First-principles data

Cd2GeAs4 [Pnma], V substituting for Cd, 1 in 8; r2SCANh; net magnetic moment of the simulation cell (spin only): 3 μ_B; max. atomic spin moment ms: 2.574 μ_B
Rb2NaMnF6 [I4/mmm], Zn substituting for Mn, 1 in 4; DFT (PBEsol); net magnetic moment of the simulation cell (spin only): 11 μ_B; max. atomic spin moment ms: 3.119 μ_B